Calculated properties

Formula; Space group; Method; Result
Gd3InO6; R-3; r2SCAN meta-GGA; wavenumber of the lowest optical phonon at the Γ point 78 cm^-1
Gd₃CuO₆; Cmmm; r²SCAN+U; wavenumber of the lowest optical phonon at the Γ point -55 cm^-1
SrV₃O₇; Pmmn; r²SCAN+U; wavenumber of the lowest optical phonon at the Γ point 77 cm^-1
Ag2MgSnS4; P-42m; r²SCAN+rVV10; "wavenumber of the lowest optical phonon at the Γ point 25 cm^-1; frequency of the highest optical mode at the Γ point (LO–TO splitting included) 376 cm^-1; largest principal static dielectric constant 8.45"
SrGd₂O₄; Pnma; r2SCAN meta-GGA; wavenumber of the lowest optical phonon at the Γ point 53 cm^-1
Ga₄Se₃S; P6₃mc; r²SCAN+D4; "wavenumber of the lowest optical phonon at the Γ point 12 cm^-1; frequency of the highest optical mode at the Γ point (LO–TO splitting included) 334 cm^-1; largest principal static dielectric constant 10.1"
Sr₂Mn₂Sb₂O; P6₃/mmc; r²SCAN+rVV10; wavenumber of the lowest optical phonon at the Γ point 42 cm^-1
AgIn₅Te₈; P4̄2m; r²SCAN+rVV10; "wavenumber of the lowest optical phonon at the Γ point 29 cm^-1; frequency of the highest optical mode at the Γ point (LO–TO splitting included) 191 cm^-1; largest principal static dielectric constant 12.8"
Cu₂BeSiTe₄; I4̄2m; r²SCAN+rVV10; "wavenumber of the lowest optical phonon at the Γ point 67 cm^-1; frequency of the highest optical mode at the Γ point (LO–TO splitting included) 475 cm^-1; reciprocal effective permittivity for polarons (1/ε∞ − 1/ε0) 0.00964"
lead metagermanate; R3̄; r2SCAN meta-GGA; "wavenumber of the lowest optical phonon at the Γ point 85 cm^-1; highest zone-centre vibrational wavenumber excluding the longitudinal-optical (LO) shift 722 cm^-1"
CaLaFeMoO₆; Pc; r²SCAN+U; wavenumber of the lowest optical phonon at the Γ point 92 cm^-1
Ba₅In₄Sb₆; Pmmn; r²SCAN+rVV10; "wavenumber of the lowest optical phonon at the Γ point 34 cm^-1; frequency of the highest optical mode at the Γ point (LO–TO splitting included) 184 cm^-1; largest principal static dielectric constant 19.2"